Q: What does r²SCAN give for RhAlBiO₆ in P-31c (at 300 K)?
A: The 100 × F_cubic/F_harmonic at classical thermal displacements is 14, the Γ_4ph as a percentage of Γ_total for heat-carrying phonons is 3 and the off-diagonal contribution to lattice thermal conductivity in percent is 2.

Task: estimate the r²SCAN result for dirhodium trioxide(II).
Answer: dν/dP of the highest-wavenumber mode 3.8 cm-1/GPa, γ_i of the highest-frequency mode 1.52, lowest mode Grüneisen constant from 50 cm-1 upwards 0.62 and bulk modulus B 262 GPa

Q: What does r²SCAN give for Ca(HF₂)₂ (calcium hydrogen difluoride) in Fddd?
A: The square root of the per-axis mean-square displacement (MSD) of Ca at 0 K is 0.050 Å, the square root of the per-axis mean-square displacement (MSD) of H at 0 K is 0.125 Å and the square root of the per-axis mean-square displacement (MSD) of F at 0 K is 0.070 Å.

Task: estimate the r2SCAN with spin–orbit coupling result for electrons as charge carriers in SrAl₄O₇ (strontium dialuminate) in Pmn2₁.
Answer: maximum PF/τ at 300 K 2.7 ×10¹⁰ W/(m K² s), maximum PF/τ at 600 K 7.7 ×10¹⁰ W/(m K² s) and maximum PF/τ at 900 K 14 ×10¹⁰ W/(m K² s)